Calculated properties

Task: estimate the LAK on r2SCAN geometries result for an In atom (neighbours O at 2.03, 2.05, 2.08, 2.11 and 2.54 Å; nearest metal Zn at 3.05 Å; 3.33 Å from the defect) at an O vacancy (charge +1; the missing O was bonded to 3 In and 1 Zn; nearest metals In at 1.6 Å, In at 2.0 Å, In at 2.8 Å, Zn at 2.8 Å and Zn at 3.3 Å) in low-density a-InGaZnO₄ (ρ = 5.24 g/cm³) (remark: not checked against measurements; a learned potential made the glass; the isotropic part lacks core polarization; this form is never the stable one in HSE06).
Answer: Fermi contact term for ¹¹⁵In 36.5 MHz, ¹¹⁵In hyperfine coupling tensor principal component (smallest in magnitude) 34.2 MHz, ¹¹⁵In hyperfine coupling tensor principal component (intermediate in magnitude) 34.6 MHz and principal value of A(¹¹⁵In) with the largest magnitude 40.8 MHz